Computed values

Q: What does BKS (force field) give for α-quartz SiO2 ((0001)-plane biaxial strain: +1%)?
A: The lowest optical phonon at the zone centre (negative if imaginary) is 163.8 cm⁻¹.

Task: estimate the PET-OMat-S (machine-learned potential) result for HfNbN2 (space group Pmmn).
Answer: lowest optical phonon at the zone centre (negative if imaginary) 130.8 cm⁻¹

Task: estimate the LDA result for Mg2ZnO3 (space group I4/mmm) (uniaxial strain ε = -1.6% along [100]).
Answer: lowest optical phonon at the zone centre (negative if imaginary) 169.4 cm⁻¹

Q: What does GFN1-xTB (tight binding) give for Al4PAs2Sb (space group Pm) ((010) plane strained biaxially by -2.25%, remaining dimensions unchanged)?
A: The lowest optical phonon at the zone centre (negative if imaginary) is -48.08 cm⁻¹.

Q: What does PBE give for K2Au2GeSe4 (space group Fddd) (fixed K2Ag2GeSe4 cell)?
A: The lowest optical phonon at the zone centre (negative if imaginary) is 12.76 cm⁻¹.

Q: What does SevenNet-l3i5 (machine-learned potential) give for Co2Ni3Si10 (space group Immm)?
A: The lowest optical phonon at the zone centre (negative if imaginary) is 71.59 cm⁻¹.

Task: estimate the LDA result for 1T-TiS2 (space group P-3m1) ((0001) plane strained biaxially by +2%, remaining dimensions unchanged).
Answer: lowest optical phonon at the zone centre (negative if imaginary) 158.1 cm⁻¹

Q: What does PBEsol give for In2GaSb3 (space group Imm2) (under uniaxial strain of +3.6% in the [100] direction, other dimensions fixed)?
A: The lowest optical phonon at the zone centre (negative if imaginary) is 41.51 cm⁻¹.

Q: What does PBE give for B1 LiH (uniaxial strain ε = -1.5% along [110])?
A: The lowest optical phonon at the zone centre (negative if imaginary) is 567.0 cm⁻¹.

Q: What does PBEsol give for Rh2Ni (space group P-3m1)?
A: The lowest optical phonon at the zone centre (negative if imaginary) is 117.3 cm⁻¹.

Task: estimate the PBEsol result for WC-type VC ((0001)-plane biaxial strain: -2%).
Answer: lowest optical phonon at the zone centre (negative if imaginary) 511.0 cm⁻¹

Q: What does MACE-MPA-0 (machine-learned potential) give for Ga4Ge (space group R-3m)?
A: The lowest optical phonon at the zone centre (negative if imaginary) is -56.89 cm⁻¹.